Task: estimate the PBEsol result for the Sc-Pd-Ag compound Sc3PdAg2 (P4/mmm, no. 123).
Answer: bulk modulus 101 GPa

Q: What does MACE-MPA-0 (machine-learned potential) give for Pt2Au2Mg3Ag (R-3m)?
A: The bulk modulus is 99 GPa.

Task: estimate the SevenNet-l3i5 (machine-learned potential) result for the La-Co-Zn compound LaCo2Zn5 (Immm, no. 71).
Answer: bulk modulus 87 GPa

Task: estimate the MACE-MPA-0 (machine-learned potential) result for the Y-Zn-Al compound Y4Zn3Al (R-3m, no. 166).
Answer: bulk modulus 59 GPa

Q: What does HSE06 give for the Mg-Pt-Zn-In compound Mg4Pt4Zn3In (P-43m, no. 215)?
A: The bulk modulus is 86 GPa.

Task: estimate the SevenNet-0 (machine-learned potential) result for the sodium thorium phosphide Na2ThP2 (P-3m1, no. 164).
Answer: bulk modulus 45 GPa

Task: estimate the PET-OMAD-S (machine-learned potential) result for the cesium silver cadmium telluride CsAgCdTe2 (I-4m2, no. 119).
Answer: bulk modulus 22 GPa

Q: What does PET-OMAD-S (machine-learned potential) give for the titanium molybdenum tungsten phosphide Ti4MoWP4 (P4/m, no. 83)?
A: The bulk modulus is 180 GPa.

Task: estimate the SOGGA result for Ti8C3P2N3 (P-3m1, no. 164).
Answer: bulk modulus 243 GPa

Task: estimate the r²SCAN result for the Mg-Zn-La-Sn compound MgZnLa2Sn2 (Immm, no. 71).
Answer: bulk modulus 55 GPa

Task: estimate the HSE06 result for the Sc-Zr-Co-Zn compound ScZrCoZn (F-43m, no. 216).
Answer: bulk modulus 122 GPa

Task: estimate the r²SCAN result for Si6Ge5C (P31m, no. 157).
Answer: bulk modulus 97 GPa

Q: What does MACE-MPA-0 (machine-learned potential) give for the tantalum niobium chromium boride TaNbCr2B4 (Cm, no. 8)?
A: The bulk modulus is 286 GPa.

Q: What does PET-OMat-S (machine-learned potential) give for the Ti-Fe-Ir compound Ti3FeIr2 (P4/mmm, no. 123)?
A: The bulk modulus is 199 GPa.

Q: What does Stillinger-Weber (force field) give for Zn5Se3Te2 (R3m)?
A: The bulk modulus is 75 GPa.

Task: estimate the PBEsol result for the V-Cu compound V9Cu (Cmmm, no. 65).
Answer: bulk modulus 192 GPa

Q: What does PBEsol give for the yttrium lutetium silicide YLuSi2 (Pm, no. 6)?
A: The bulk modulus is 100 GPa.

Task: estimate the PBEsol result for Ag2ClI (I-42d).
Answer: bulk modulus 36 GPa

Task: estimate the PET-MAD-S 1.6 (machine-learned potential) result for CsNaPo (P4/nmm, no. 129).
Answer: bulk modulus 13 GPa

Task: estimate the PBEsol result for YSc3GeBiTe2 (Pm, no. 6).
Answer: bulk modulus 68 GPa

Task: estimate the HSE06 result for PbSbO2Cl (Cmcm, no. 63).
Answer: bulk modulus 52 GPa

Task: estimate the PBEsol result for the Hf-Cu-Ga compound Hf3CuGa3 (C2/m, no. 12).
Answer: bulk modulus 138 GPa

Q: What does PET-OMat-S (machine-learned potential) give for WPt5Zn4 (P4/mmm)?
A: The bulk modulus is 184 GPa.

Task: estimate the PET-OMat-S (machine-learned potential) result for Ag2Cr2SiS6 (C2/m, no. 12) (remark: not the ground state).
Answer: bulk modulus 55 GPa

Task: estimate the rVV10 result for the molybdenum rhenium selenide MoReSe4 (Pmmn, no. 59).
Answer: bulk modulus 47 GPa

Task: estimate the PET-MAD-S 1.6+D3(BJ) (machine-learned potential) result for SiTeI (C2/m).
Answer: bulk modulus 16 GPa

Q: What does PBEsol give for the platinum telluride Pt5Te (C2/m, no. 12)?
A: The bulk modulus is 229 GPa.

Task: estimate the PET-MAD-S 1.6 (machine-learned potential) result for TaNbMoP3 (Amm2).
Answer: bulk modulus 175 GPa

Q: What does PBEsol give for the gallium aluminum phosphide Ga4Al3P7 (I-4m2, no. 119)?
A: The bulk modulus is 86 GPa.

Q: What does PBEsol give for the tin nickel sulfide SnNi2S3 (P-3m1, no. 164)?
A: The bulk modulus is 70 GPa.

Task: estimate the PBEsol result for the sodium calcium phosphide NaCaP (F-43m, no. 216).
Answer: bulk modulus 40 GPa

Q: What does PBEsol give for the mercury zinc sulfide Hg4ZnS5 (I-4m2, no. 119)?
A: The bulk modulus is 64 GPa.